clean Mo(110) surface versus an a-Ta2O5 surface with 4.7 OH groups per nm², initial uptake of MoCl5 with no inhibitor, precursor supplied at 10 Pa
functional: transition-state theory on r²SCAN+rVV10 (no better than guessing on published processes)
remark: this method missed its lab check on sticking probabilities; first steps on ideal surfaces, not a film's selectivity; one patch of a glass that a learned potential made; the slab has a lower form; this approach missed its lab check on selectivity; uptake on Mo(110) may be too high; uptake on Ta2O5 may be too high
log10 of the uptake rate on Mo(110) over that on Ta2O5 (250 °C): 0.0
log10 of the uptake rate on Mo(110) over that on Ta2O5 (400 °C): 0.0
log10 of the uptake rate on Mo(110) over that on Ta2O5 (550 °C): 0.0